PBEsol on HSE06 geometries run on SiO2 layer on the (001) surface of silicon, Si dangling bond (backed by three Si, a model of the Pb1 centre) with added OH (charge 0; 0.5 Å into the amorphous SiO2 from the interface; nearest its centre are O at 0.5 Å, H at 1.0 Å and Si at 1.3 Å) in a stack (remark: atoms' shifts narrowly missed their lab check; one small model of the interface) finished: initial-state O 1s binding-energy shift caused by the defect (one atom 3.9 Å from the defect's centre) = 0.00 eV, initial-state O 1s binding-energy shift caused by the defect (one atom 4.0 Å from the defect's centre) = -0.01 eV, initial-state O 1s binding-energy shift caused by the defect (one atom 4.2 Å from the defect's centre) = 0.01 eV, initial-state O 1s binding-energy shift caused by the defect (one atom 4.3 Å from the defect's centre) = 0.13 eV, initial-state Si 2p binding-energy shift caused by the defect (one atom 4.5 Å from the defect's centre) = 0.07 eV, initial-state Si 2p binding-energy shift caused by the defect (one atom 4.8 Å from the defect's centre) = 0.00 eV
HSE06 (partly with r2SCAN force constants) + T-matrix and Boltzmann transport run on C [Fd-3m, #227], substitutional As, charge +1, no free-carrier scattering, 1e20 defects/cm³, 300 K, relaxation-time approximation (remark: the same calculation in r2SCAN missed its lab check on dopants that give free carriers; from a small supercell, whose images affect the defect strongly) finished: phonon frequency (below which 50% of the heat is carried) = 6.0 THz, phonon mean free path (below which 50% of the heat is carried) = 610 nm
r2SCAN+rVV10//rev-vdW-DF2 run on SiH2Br2* → SiHBr2* + H* on Mo(321) (remark: the same calculation in rev-vdW-DF2 missed its lab check; the path may rise further; it probably has a faster way to split; only an estimate, as no saddle converged; a reactant or product has no intact minimum) finished: activation barrier from the adsorbed reactant = 0.28 eV, energy of the transition state relative to the gas-phase reactant = -0.86 eV
HSE06 (partly with r2SCAN force constants) + T-matrix and Boltzmann transport run on diamond cubic Si, interstitial F, charge -1, no free-carrier scattering, 1e20 defects/cm³ (remark: the same calculation in r2SCAN missed its lab check on dopants that give free carriers) finished: mean phonon-defect scattering rate (1 THz) = 0.042 ns⁻¹, mean phonon-defect scattering rate (1.5 THz) = 0.26 ns⁻¹, mean phonon-defect scattering rate (2 THz) = 1.2 ns⁻¹, mean phonon-defect scattering rate (3 THz) = 170 ns⁻¹, mean phonon-defect scattering rate (4 THz) = 84 ns⁻¹, mean phonon-defect scattering rate (6 THz) = 140 ns⁻¹
rev-vdW-DF2 run on bare Co(0001) substrate, ordered monolayer of the phosphonic acid C11H25O4P (R-PO(OH)2 → RPO3H* + ½ H2, R = 11-hydroxyundecyl), 3.17 molecules per nm², 1 per cell (remark: this kind of calculation missed its lab check; such changes were mostly too negative) finished: change in work function on coating = -0.56 eV
PBEsol on r2SCAN+rVV10 geometries run on freestanding ZrO2 membrane with (111) faces and 8 cation layers, derived from the centrosymmetric Pbcn polymorph, indexed on a 5.0 × 5.6 × 5.2 Å cell, bare (remark: not checked against measurements) finished: energy of the crystal that it was cut from relative to the bulk monoclinic (P21/c) phase = 159.5 meV per cation
HSE06 + Boltzmann transport with a constant relaxation time run on Ni3Ti-type Pd3Zr, r2SCAN structure (remark: the same calculation in r2SCAN missed its lab check on Hall coefficients for a constant mean free path; a component's sign depends on the scattering that is assumed) finished: ordinary weak-field Hall coefficient at 295 K (negative if electron-like) (field along a) = 8.15 ×10⁻¹⁰ m³/C, ordinary weak-field Hall coefficient at 295 K (negative if electron-like) (field along c) = 24.3 ×10⁻¹⁰ m³/C, ordinary weak-field Hall coefficient at 295 K (negative if electron-like) (averaged over directions) = 13.5 ×10⁻¹⁰ m³/C
DFT (r2SCAN) run on regular Hf-O bonding site near the all-amorphous interface of HfO2 on InGa3Zn2O8, 3.0 Å into the amorphous HfO2 from interface 1, total charge 0, reaction: among the atoms of Hf-O + HF, a step that breaks O-Hf, O-H, O-Hf, O-Hf, Hf-O, Hf-O and Hf-F and forms Zn-O, O-Hf, O-Hf, O-Hf, O-Hf, O-Hf, O-H, Hf-F, Hf-O, Hf-F and Hf-O (remark: one path at one site in one model; may include a change elsewhere in the stack; not checked against measurements) finished: energy of the initial state relative to the neutral site alone and HF in the gas = -0.84 eV, energy of the final state relative to the neutral site alone and HF in the gas = -0.78 eV
r2SCAN+rVV10 run on BCl3 precursor or reactant on an unpassivated monoclinic HfO2(001) surface, coverage 0.95 per nm², intact (remark: the surface is metastable, as it has a lower form; at best metastable, as a reacted form is lower in r2SCAN+rVV10; a bond of the surface opens) finished: deformation energy of the surface = 1.62 eV, deformation energy of the adsorbate = 2.83 eV, interaction energy of the deformed adsorbate and surface = -7.48 eV, nonlocal dispersion term of the adsorption energy = -0.48 eV, zero-point energy change on adsorption = 0.03 eV, highest harmonic wavenumber of the adsorbate = 1135 cm-1
optB88-vdW//rev-vdW-DF2 run on atomic P adlayer on Si-terminated tetragonal MoSi2(112), 1.24 nm² cell (remark: not checked against measurements; the surface itself rearranges; at best metastable in rev-vdW-DF2; may be far too high, as forms that rebuild the surface were set aside) finished: mean formation energy per adsorbate (16.9 per nm², against PH3(g) and H2(g)) = -0.13 eV
PBE0-D3(BJ)//ωB97X-D3(BJ) run on electron-induced heterolytic cleavage IrOBr3 → IrBr3⁺ + O⁻ in the gas phase (remark: not checked against measurements; a ground state's spin is unsure) finished: thermochemical threshold energy at 0 K = 11.54 eV
DFT (r2SCAN) run on polar orthorhombic (Pca21) HfO2 with Mg on 3.12% of the cation sites and compensating vacancies on 1.56% of the O sites, clamped to the polar phase's (111) plane at 0% biaxial strain, in its own lowest orientation, one quasi-random Hf31MgO63 cell (remark: not checked against measurements) finished: energy relative to the polar Pca21 film = 0.0 meV per formula unit